NbZr2C (Cmcm), +3% biaxial strain in the (010) plane
functional: PET-OMat-S (machine-learned potential)
minimum optical phonon frequency ω_min at the Γ point (imaginary modes negative): -96.34 1/cm

K4TlF5 (I4), on the lattice of Rb4TlF5
functional: r²SCAN
minimum optical phonon frequency ω_min at the Γ point (imaginary modes negative): 35.13 1/cm
ε_∞ (isotropic average): 2.169
long-wavelength index of refraction (isotropic average): 1.473
birefringence (n_e − n_o): 0.013